Within r2SCAN+rVV10, the removal of one surface atom as SiI4(g) on H-terminated Si(110) (one H per top Si atom) with 4.8 H per nm² replaced by I (1.25 nm² cell) (remark: not checked against measurements; an upper bound) is found to have an E_rem, lowest value among the sites found, any ligands sourced from the surface of 5.85 eV.
The removal of one surface atom as AsF3(g) on clean GaAs(110) surface after uptake of 13.3 F atoms/nm² (1.35 nm² cell) was studied in RPBE//r2SCAN+rVV10 (remark: not checked against measurements; a rebuilt layer, which a real surface needn't reach; an upper bound), where its E_rem, lowest value among the sites found, any ligands sourced from the surface equals 1.75 eV.
The removal of one surface atom as GeCl2(g) on Ge(111) terminated with 1 ML H (one per top Ge atom) and loaded with 1.6 HCl/nm² (1.25 nm² cell) was studied in RPBE//r2SCAN+rVV10 (remark: not checked against measurements; a rebuilt layer, which a real surface needn't reach; an upper bound), where its E_rem, lowest value among the sites found, any ligands sourced from the surface equals 1.52 eV.
The removal of one surface atom as Pd(g) on Pd(111) + 11.4 F/nm² (adsorbed on the bare surface) (0.79 nm² cell) was studied in rev-vdW-DF2//r2SCAN+rVV10 (remark: not checked against measurements; a rebuilt layer, which a real surface needn't reach; an upper bound; its electronic state is in doubt; r2SCAN+rVV10's magnetism here may be an artefact), where its E_rem, lowest value among the sites found, any ligands sourced from the surface equals 4.16 eV.
Within HSE06//r2SCAN+rVV10, the removal of one surface atom as CuCl(g) on HCl/Cu2O(111) (0.8 molecules nm⁻² adsorbed on the clean surface) (1.24 nm² cell) (remark: not checked against measurements; a rebuilt layer, which a real surface needn't reach; an upper bound) is found to have an E_rem, lowest value among the sites found, any ligands sourced from the surface of 2.80 eV.
The removal of one surface atom as NH3(g) on GaN(10-10), with one NH2 on each top Ga and one H on each top N, after adsorbing 4.1 HCl per nm² (0.99 nm² cell) was studied in RPBE//r2SCAN+rVV10 (remark: not checked against measurements; an upper bound), where its E_rem, lowest value among the sites found, any ligands sourced from the surface equals 0.27 eV.
Within r2SCAN+rVV10, the removal of one surface atom as Al(g) on initially bare Al(100), after adsorbing 9.4 N per nm² (1.27 nm² cell) (remark: not checked against measurements; a rebuilt layer, which a real surface needn't reach; an upper bound) is found to have an E_rem, lowest value among the sites found, any ligands sourced from the surface of 4.39 eV.
Within HSE06//r2SCAN+rVV10, the removal of one surface atom as CCl2(g) on C(100)-(2×1):H diamond, one H per dimer atom, loaded with 2.0 adsorbed HCl per nm² (1.01 nm² cell) (remark: not checked against measurements; a rebuilt layer, which a real surface needn't reach; an upper bound) is found to have an E_rem, lowest value among the sites found, any ligands sourced from the surface of 6.25 eV.